First-principles data

[transition-state theory on optB88-vdW//r2SCAN+rVV10] bare Ru(0001), reaction Ru(tmm)(CO)3 → C7H5O3Ru* + H* (by C-H scission; Ru(tmm)(CO)3 = tricarbonyl(trimethylenemethane)ruthenium) at a full inhibitor layer of acetone (bound by acetone → C3H5O* + ½ H2; 4.4 per nm²), 1.57 nm² cell, gas at 10 Pa (remark: not checked against measurements; an unconfirmed saddle; the inhibitors move aside, over an unknown barrier; with estimated vibrations): log10 of the rate constant of the reaction from the adsorbed state in s⁻¹ (250 °C) = -0.6
[optB88-vdW//r2SCAN+rVV10] amorphous HfO2 with 6.7×10¹⁴ OH/cm², reaction O-H* + GaMe3 → O-GaMe2* + CH4 (GaMe3 = trimethylgallium) at a full inhibitor layer of butanethiol (bound by BuSH + OH* → C4H9S* + H2O; 3.3 per nm²), less one molecule per cell,, supercell area of 1.19 nm² (remark: not checked against measurements; one patch of a glass that a learned potential made): transition-state energy (relative to the separated reactants) = -0.12 eV, activation barrier (from the adsorbed state) = 0.89 eV, shift of the transition-state energy by the inhibitor (inhibited less uninhibited surface, each at its best site) = 0.39 eV, reaction energy (from the separated reactants to the adsorbed products) = -1.22 eV, reaction energy (from the separated reactants to the separated products) = -1.02 eV
[transition-state theory on r2SCAN+rVV10] amorphous SiO2 with 4.1×10¹⁴ OH/cm², (1-ethyl-1,4-cyclohexadiene)(ethylbenzene)ruthenium adsorbed on a full inhibitor layer of trimethoxy(propyl)silane (bound by Si(nPr)(OMe)3 + H* → SiC5H13O2* + CH4O; 2.8 per nm²), 1.45 nm² supercell, gas pressure 10 Pa (remark: not checked against measurements; one patch of a glass that a learned potential made; the slab has a lower form; with estimated vibrations): log10 of the equilibrium fractional coverage by the intact molecule, ignoring reactions (250 °C) = -9.2
[optB88-vdW//r2SCAN+rVV10] bare (100) face of TiN, reaction Mo(CO)6 → Mo(CO)5* + CO* at a full inhibitor layer of benzotriazole (bound by benzotriazole → C6H4N3* + ½ H2; 5.0 per nm²), less one molecule per cell,, supercell area of 1.78 nm² (remark: not checked against measurements; a structure isn't fully relaxed): reaction energy (from the separated reactants to the adsorbed products) = 1.46 eV
[transition-state theory on r2SCAN+rVV10] amorphous MoO3 with 4.1 OH per nm² (a model of molybdenum's native oxide), tetrakis(dimethylamido)hafnium adsorbed on a full inhibitor layer of 3-hexyne (bound by hexyne + H* → C6H11*; 2.7 per nm²), less one molecule per cell,, 1.46 nm² cell, gas at 10 Pa (remark: not checked against measurements; one patch of a glass that a learned potential made; with estimated vibrations): log10 of the equilibrium fractional coverage by the intact molecule, ignoring reactions (250 °C) = -5.7
[optB88-vdW//r2SCAN+rVV10] Si(100)-(2×1), with one H on each dimer atom, carrying the product of Ru(PhEt)(Et-chd) → Ru(PhEt)* + Et-chd, reaction RuH(PhEt)* + H2 → RuH(H2)* + PhEt, supercell area of 1.18 nm² (remark: not checked against measurements; the precursor's own reaction is doubtful): reaction energy (from the separated reactants to the separated products) = 1.76 eV
[optB88-vdW//r2SCAN+rVV10] Si0.5Ge0.5(100)-(2×1) slab with one H adsorbed on each atom of the surface dimers, reaction Ge-H* + RuCp2 → Ge-Ru(C5H5)* + CpH (RuCp2 = bis(cyclopentadienyl)ruthenium), supercell area of 1.22 nm² (remark: not checked against measurements; one random arrangement of the alloy): reaction energy (from the separated reactants to the adsorbed products) = 0.80 eV, reaction energy (from the separated reactants to the separated products) = 1.62 eV, desorption energy of the gaseous product = 0.83 eV
[r2SCAN+rVV10] bare (110) face of tungsten, reaction MoCl5 → MoCl4* + Cl* at a full inhibitor layer of (3-aminopropyl)triethoxysilane (bound by APTES → SiC7H18NO2* + C2H5O*; 1.3 per nm²), supercell area of 1.48 nm² (remark: not checked against measurements; from a constrained structure, not a true saddle; the reference layer relaxed to a lower form): transition-state energy (relative to the separated reactants) = -4.65 eV, shift of the transition-state energy by the inhibitor (inhibited less uninhibited surface, each at its best site) = 2.11 eV
[transition-state theory on rev-vdW-DF2//r2SCAN+rVV10] (0001) surface of wurtzite CoO bearing 5.7 bridging OH groups per square nanometre, representing cobalt native oxide, tetrakis(dimethylamido)hafnium adsorbed on a full inhibitor layer of butylphosphonic acid (bound by BuPO3H2 → PC4H10O3* + H*; 2.8 per nm²), 1.40 nm² supercell, gas pressure 10 Pa (remark: not checked against measurements; this method nearly closes the oxide's gap; with estimated vibrations): log10 of the equilibrium fractional coverage by the intact molecule, ignoring reactions (250 °C) = -7.8
[optB88-vdW//r2SCAN+rVV10] beta-Si3N4 (0001) with 6.0 OH and 6.0 NH groups per nm², reaction N-H* + Ru(C6H6)(chd) → N-Ru(C6H6)(chd·H)* (Ru(C6H6)(chd) = (benzene)(1,3-cyclohexadiene)ruthenium), supercell area of 1.50 nm² (remark: r2SCAN+rVV10 missed its lab check on barriers; a higher saddle may lie on the way; a lower path may exist; a spin crossing wasn't calculated; other bonds change too; the saddle may be that of another motion; the slab has a lower form): activation barrier (from the adsorbed state) = 3.12 eV, transition-state energy (relative to the separated reactants) = 2.26 eV
[r2SCAN+rVV10] bare Mo(110), reaction Hf(MeCp)2Me2 → HfC12H13* + H* + CH3* + CH3* (in which further bonds part too; Hf(MeCp)2Me2 = dimethylbis(methylcyclopentadienyl)hafnium), 1.12 nm² cell (remark: crowded by its periodic images; other bonds change too): C-H distance at the transition state (a bond that the reaction breaks) = 1.47 Å, lower bound on the transition state's imaginary frequency = 1011 cm-1, zero-point correction to the transition-state energy (relative to the separated reactants) = -0.39 eV
[transition-state theory on optB88-vdW//r2SCAN+rVV10] bare Cu(111), reaction Ru(tmm)(CO)3 → Ru(tmm)(CO)2* + CO* (Ru(tmm)(CO)3 = tricarbonyl(trimethylenemethane)ruthenium) at a full inhibitor layer of 1,3-diisopropylimidazol-2-ylidene (bound by IiPr → IiPr*; 1.3 per nm²), less one molecule per cell,, 1.48 nm² cell, gas at 10 Pa (remark: not checked against measurements; with estimated vibrations): Arrhenius activation energy of the reaction from the adsorbed state (250 °C) = 0.29 eV, log10 of the rate constant of the reaction from the adsorbed state in s⁻¹ (250 °C) = 10.3, log10 of the reverse rate constant in s⁻¹ (250 °C) = 2.5, log10 of the forward rate per site in s⁻¹, ignoring the reverse reaction (250 °C) = 1.8
[transition-state theory on HSE06-D3(BJ)//r2SCAN+rVV10] AlN(0001), with NH2 on three in four of the top Al atoms and NH3 on the rest, carrying the product of Mo(MeCp)(CO)2(NO) → Mo(MeCp)(CO)(NO)* + CO, H2 adsorbed, supercell area of 1.00 nm² (remark: not checked against measurements; the polar slab has an unscreened field): Arrhenius activation energy of molecular desorption (250 °C) = 0.04 eV, log10 of the rate constant of molecular desorption in s⁻¹ (150 °C) = 11.9, log10 of the rate constant of molecular desorption in s⁻¹ (250 °C) = 12.1, log10 of the rate constant of molecular desorption in s⁻¹ (350 °C) = 12.1, log10 of the rate constant of molecular desorption in s⁻¹ (450 °C) = 12.1
[r2SCAN+rVV10] O-MoO2(acac)*-modified a-Ta2O5 (4.7 OH per square nanometre), the chemisorbed product of O-H* + MoO2(acac)2 → O-MoO2(acac)* + Hacac, reaction MoO2(acac)* + H2 → MoHO(OH)(acac)*, supercell area of 1.27 nm² (remark: not checked against measurements; one patch of a glass that a learned potential made; the precursor's own reaction is doubtful; the reference surface relaxed to a lower form; the slab has a lower form): activation barrier (from the adsorbed state) = 1.60 eV, transition-state energy (relative to the separated reactants) = 1.48 eV, reaction energy (from the separated reactants to the adsorbed products) = 0.70 eV
[transition-state theory on r2SCAN+rVV10] disordered RuO2 layer on Ru(0001), with 3.8 OH per nm² (a model of ruthenium's native oxide), carrying the product of O-H* + RuO4 → O-RuO3(OH)*, reaction RuO3(OH)* + H2 → (RuO3(OH)·H2)* (with its H-H bond parted), 1.57 nm² supercell, gas pressure 10 Pa (remark: not checked against measurements; one patch of a glass that a learned potential made; the reference surface relaxed to a lower form; the surface rearranged as it relaxed): Arrhenius activation energy of the reaction from the adsorbed state (250 °C) = 0.93 eV, log10 of the prefactor of the reaction from the adsorbed state in s⁻¹ (250 °C) = 12.5, log10 of the rate constant of the reaction from the adsorbed state in s⁻¹ (250 °C) = 3.6, log10 of the reverse rate constant in s⁻¹ (250 °C) = -13.2, log10 of the reaction probability per collision (250 °C) = -11.0
[r2SCAN+rVV10] amorphous Al2O3 with 7.2 F per nm², reaction Ru(PhEt)(Et-chd) → Ru(PhEt)* + Et-chd (Ru(PhEt)(Et-chd) = (1-ethyl-1,4-cyclohexadiene)(ethylbenzene)ruthenium), 1.11 nm² cell (remark: crowded by its periodic images; one patch of a glass that a learned potential made; the saddle may be that of another motion; the slab has a lower form): Bader charge of the reacting O atom at the transition state = -1.72 e, Bader charge of the reacting Ru atom at the transition state = 0.19 e
[r2SCAN+rVV10] bare Co(0001), reaction CoCp(CO)2 → Co(CO)2* + C5H5* (CoCp(CO)2 = dicarbonyl(cyclopentadienyl)cobalt) at a full inhibitor layer of aniline (bound by aniline → C6H6N* + ½ H2; 2.0 per nm²), less one molecule per cell,, 1.47 nm² cell (remark: not checked against measurements; other bonds change too): reaction energy (from the separated reactants to the adsorbed products) = -1.64 eV
[r2SCAN+rVV10] bare (111) face of platinum, reaction Ru(EtCp)(dmpd) → Ru(EtCp)* + dmpd* (Ru(EtCp)(dmpd) = (2,4-dimethylpentadienyl)(ethylcyclopentadienyl)ruthenium), supercell area of 1.07 nm² (remark: not checked against measurements; its electronic state is in doubt): reaction energy (from the separated reactants to the adsorbed products) = -3.48 eV
[optB88-vdW//r2SCAN+rVV10] amorphous WO3 with 4.1 OH per nm² (a model of tungsten's native oxide), carrying the product of O-H* + Mo(MeCp)(CO)2(NO) → O-Mo(CO)2(NO)* + MeCpH, reaction Mo(CO)2(NO)* + H2 → MoH(CO)2(NO)* + H* (with that H on an atom that held the fragment), supercell area of 1.46 nm² (remark: not checked against measurements; a lower path may exist; one patch of a glass that a learned potential made; the path was followed in a higher electronic state; the precursor's own reaction is doubtful): transition-state energy (relative to the separated reactants) = 1.21 eV
[r2SCAN+rVV10] bare TiSi2 (C54) (001), reaction Mo(PhEt)2 → C16H19Mo* + H* (by C-H scission; Mo(PhEt)2 = bis(ethylbenzene)molybdenum), supercell area of 1.57 nm² (remark: crowded by its periodic images; the slab has a lower form): C-H distance at the transition state (a bond that the reaction breaks) = 1.35 Å, lower bound on the transition state's imaginary frequency = 416 cm-1, zero-point correction to the transition-state energy (relative to the separated reactants) = -0.15 eV
[r2SCAN+rVV10] hydroxylated rutile SnO2(110), with 4.7 terminal OH and 4.7 bridging OH per nm², reaction O-H* + MoCl5 → O-MoCl4* + HCl, supercell area of 1.29 nm² (remark: other bonds change too; sensitive to the slab's thickness; the saddle may be that of another motion): Bader charge of the reacting H atom at the transition state = 0.41 e, Bader charge of the reacting Mo atom at the transition state = 2.23 e, Bader charge of the reacting Cl atom at the transition state = -0.46 e